Computed values

At the transition-state theory on RPBE//r²SCAN+rVV10 level, the reaction O-TaCl4* + AlMe3 → O-TaMeCl3* + AlMe2Cl (ligand swap with a co-reactant; following O-H* + TaCl5 → O-TaCl4* + HCl; the grafted Ta is bonded to one O and one OH of the surface) on α-cristobalite SiO2(101) with 4.9 single silanols per nm² (1.63 nm² cell) (remark: not checked against measurements; the products lie above the transition state) shows a log10[k(100 °C)/s⁻¹], starting from the adsorbed state of 8.5, a log10[k(200 °C)/s⁻¹], starting from the adsorbed state of 9.3, a log10[k(300 °C)/s⁻¹], starting from the adsorbed state of 9.7 and a log10[k(400 °C)/s⁻¹], starting from the adsorbed state of 10.1. At the r²SCAN+rVV10//rev-vdW-DF2 level, adsorbed CCHCHC(C)CHC on Ru(0001) (remark: the same calculation in rev-vdW-DF2 missed its lab check) shows an E_form using CH4 gas and H2 gas as references of 7.32 eV. At the HSE06 (partly with r²SCAN force constants) + T-matrix level, a carbon-for-arsenic substitution (C_As) in indium arsenide (charge -1) (remark: not checked against measurements; the defect's scattering is probably a little low; a weak resonance can come from the cell's size) shows a ν_res for phonon scattering of 2.6 THz. According to PBE0-D3(BJ)//ωB97X-D3(BJ), the reaction GaCl2(PH3)(g) + e⁻ → GaCl2⁺(g) + PH3(g) + 2e⁻ (remark: not checked against measurements) has a thermodynamic threshold energy at 0 K of 8.69 eV. At the PBEsol on HSE06 geometries level, the platinum–aluminum complex (Pt_Si–Al_Si) in silicon (charge 0, spin 1/2, about C1 symmetry, nucleus: Si with 3 Si at 2.34 to 2.36 Å and 1 Al at 2.43 Å, 6.07 Å from the atom with the most spin) shows a Voronoi atomic spin population ρ of 0.044 electrons. According to PBE0-D3(BJ)//ωB97X-D3(BJ), the gas-phase dissociative ionization e⁻ + InMe(Me-amd) → In(Me-amd) + CH3⁺ + 2 e⁻ (Me-amd: N,N'-dimethylacetamidinato) (remark: not checked against measurements) has a thermodynamic threshold energy at 0 K of 10.91 eV. At the LAK ΔSCF on r²SCAN geometries level, a Zn atom (with a share of the trapped electrons; neighbours O at 2.01, 2.02 and 2.11 Å; nearest metal Zn at 2.54 Å; 2.5 Å from the defect) at an O vacancy holding one H (charge -1; as H on metal; the missing O was bonded to 1 In and 3 Zn; nearest metals Zn at 1.8 Å, Zn at 2.2 Å, In at 2.3 Å, Zn at 2.5 Å and Zn at 3.1 Å) in amorphous InZnO_x (In/Zn = 1/5) (remark: not checked against measurements; a learned potential made the glass; it may ionize in a larger cell; metals trap two of the electrons, and in HSE06 such forms are almost never as stable as charge +1; without the cell's charged background, about 0.2 eV higher per unit of positive charge) shows a Zn 2p chemical shift in binding energy, referenced to the average of all Zn sites in the defect-free film of -0.12 eV. According to r²SCAN, an O atom (bonded to 4 In; 3.80 Å from the defect) (the higher in coupling of 2 such) at interstitial H (charge -1; as a hydroxyl; nearest metals In at 2.9 Å, In at 2.9 Å, In at 2.9 Å, In at 3.0 Å and In at 3.0 Å) in amorphous In2O3 (remark: such values missed their lab check; a learned potential made the glass; it may ionize in a larger cell; metals trap two of the electrons, and in HSE06 such forms are almost never as stable as charge +1; includes a lasting rearrangement of the glass) has a C_Q(¹⁷O) of 1.15 MHz and a η (EFG) of 0.45. At the r²SCAN level, an O atom (bonded to 2 In and 1 Zn at 1.92 to 2.06 Å) in amorphous In-Ga-Zn-O (In:Ga:Zn = 4:1:1) (defect-free, quenched sample 2) (remark: such values missed their lab check; a learned potential made the glass) shows a C_Q(¹⁷O) of 4.59 MHz and a η (EFG) of 0.03. At the r²SCAN+rVV10 level, the reaction MoO2Cl2 → MoO2Cl* + Cl* at a full inhibitor layer of 3-hexyne (bound by hexyne + H* → C6H11*; 2.5 per nm²) on a-HfO2 slab with 6.7 surface OH per nm² (1.19 nm² cell) (remark: not checked against measurements; from a constrained structure, not a true saddle; one patch of a glass that a learned potential made; the true top may be higher) shows an E_TS relative to the separated reactants of -0.53 eV and a change in transition-state energy due to the inhibitor (inhibited − uninhibited, most favorable site on each) of 1.21 eV. According to r²SCAN-D4//ωB97X-D3(BJ), gaseous PtF5 (name: platinum pentafluoride) (remark: not checked against measurements) has an IP_vert of 12.47 eV, an adiabatic ionization energy (AIE) of 12.42 eV, an EA_v of 4.74 eV, an EA_ad of 5.10 eV and a vertical detachment energy of the anion of 5.27 eV. According to r²SCAN with a full core hole, an O atom (neighbours Ga at 1.87 Å (which has 4 O), In at 2.20 Å (5 O), In at 2.26 Å (3 O), In at 2.43 Å (6 O); 3.08 Å from the defect) at an O vacancy (charge 0; the missing O was bonded to 2 In and 1 Zn; nearest metals In at 1.3 Å, In at 2.2 Å, Zn at 2.8 Å, Ga at 3.2 Å and In at 3.5 Å) in amorphous In-Ga-Zn-O (In:Ga:Zn = 3:1:1) (1 eV broadening, energy scale calibrated to ZnO's measured peak) (remark: such values missed their lab check; a learned potential made the glass; includes a lasting rearrangement of the glass) has a rising-edge energy at 0.25 Mb in the O K-edge absorption spectrum of 531.89 eV, an intensity-weighted mean energy of the O K-edge absorption (528–548 eV) of 538.00 eV, a photon energy of the 1st of 3 absorption maxima at the oxygen K edge of 534.0 eV, an O K-edge XAS peak position (peak 2 of 3) of 536.4 eV and an O K-edge XAS peak energy E_peak (3rd of 3) of 542.4 eV. At the r²SCAN+rVV10 level, the reaction SiH2Cl2(g) + H* → SiHCl2* + H2(g) (exchange with a surface group; the two bonds swap partners) at a surface Ge atom on Ge(001) surface with a 2×1 surface unit cell and H termination (2.56 nm² cell) shows a transition-state interatomic distance of the Si–Ge bond made in the reaction of 2.75 Å, a TS distance between the two H atoms that become bonded of 1.22 Å, a d(Si–H) at the TS (bond cleaved) of 1.64 Å, a d(Ge–H) at the TS (bond cleaved) of 1.82 Å and a lower bound on ν_imag at the transition state of 1048 cm^-1. At the HSE06 + Boltzmann transport with a constant mean free path level, CdHf [#129] (r2SCAN structure) (remark: not checked against measurements) shows a three-axis average of the transverse orbital MR at a field-mean free path product of 100 T nm of 0.93 %, a three-axis average of the transverse orbital MR at a field-mean free path product of 1000 T nm of 41 %, a longitudinal orbital MR ratio [ρ(B) − ρ(0)]/ρ(0) at Bℓ = 100 T nm, three-axis mean of 0.55 % and a longitudinal orbital MR ratio [ρ(B) − ρ(0)]/ρ(0) at Bℓ = 1000 T nm, three-axis mean of 19 %. At the r²SCAN level, Pt on Si's site in NiSi [Pnma] (remark: not checked against measurements; may not be converged with the cell's size) shows a solution energy of Pt relative to bulk Pt and bulk Si of 1.22 eV. According to r²SCAN+rVV10, one Al atom on free-standing monolayer 1H-MoSe2 with one Se vacancy in the upper face (where it lands from below) has an Al Bader charge of 0.93 e, a μ_Al (Hirshfeld) of 0.00 μB, a N↑ − N↓ of 1 μB and a distance of closest approach between Al and Se atoms of 2.65 Å. According to RPBE, O at the asymmetric 35.4° grain boundary (1 -4 1)/(-11 -4 5) (Σ27) in bcc Mo (lowest arrangement found, 3.17 solute atoms per nm²) (remark: not checked against measurements; the solute changed the boundary's structure) has an E_seg relative to the most stable site in bulk Mo, averaged per solute atom (negative if bound) of -2.77 eV. At the GGA-PBEsol level, anatase TiO2 co-doped with 1 Sc and 1 Ta on Ti sites per 8 formula units (lowest arrangement found, stress-free) (remark: the same calculation in r2SCAN+rVV10 missed its lab check; these methods wrongly put other TiO2 phases below rutile) shows a total energy with respect to the rutile phase of -61.1 meV per formula unit. At the RPBE//rev-vdW-DF2 level, the reaction Rh(acac)(cod)* → Rh(acac)* + cod* on Rh(111) precovered with 10.2 Si per nm² (1.57 nm² cell, acac: acetylacetonate, cod: 1,5-cyclooctadiene) (remark: the barrier may be far too high, as the path may not begin at the reactant's lowest pose; the surface itself rearranges; only an estimate, as no saddle converged) shows a transition-state energy referenced to the vapour-phase reactant of 0.42 eV. At the r²SCAN+rVV10 level, the reaction Y(C2H5)2* + F* → Y vacancy + YF(C2H5)2(g) at a top Y atom (originally bonded to 8 F) on YF3(010) surface (1.66 nm² cell) (remark: not checked against measurements) shows an etch product desorption energy of 6.04 eV. At the B2GP-PLYP-D3(BJ)//ωB97X-D3(BJ) level, the gas-phase dissociative ionization e⁻ + InMe(NH3) → InMe + NH3⁺ + 2 e⁻ (remark: not checked against measurements) shows a thermodynamic threshold energy at 0 K of 10.37 eV. According to ωB97X-D3(BJ), gaseous HfCl4(OH2)⁻ (doublet, anion of: aquatetrachlorohafnium) has a maximum Hirshfeld N_α − N_β on one Cl atom of 0.06 and a Hirshfeld spin population on the aqua ligand of 0.04. According to GGA-PBEsol, magnesium interstitial migration in cubic yttrium oxide [#206] (path: the lowest for long-range travel, charge +2) (remark: not checked against measurements) has a migration energy ΔE_m of 1.03 eV. At the transition-state theory on HSE06-D3(BJ)//r²SCAN+rVV10 level, the reaction [C6H5S]* + MoO2Cl2 → Cl* + [C6H5S]MoO2Cl at a full inhibitor layer of benzenethiol (bound by PhSH + OH* → C6H5S* + H2O; 2.7 per nm²), less one molecule per cell, on a-Al2O3 slab with 7.2 surface OH per nm² (1.11 nm² cell, gas at 10 Pa) (remark: not checked against measurements; one patch of a glass that a learned potential made; the slab has a lower form; with estimated vibrations) shows an E_A (Arrhenius) for volatile product desorption at 400 °C of 0.88 eV and a lg(k_des/s⁻¹) for gaseous product desorption, T = 400 °C of 11.7.